| crystal | space group | case | functional | magnitude of the P displacement from its lattice site for defect charge +2 [Å] |
|---|---|---|---|---|
| CaF2 | Fm-3m | P on F's site | DD-RSH-CAM | 2.90 |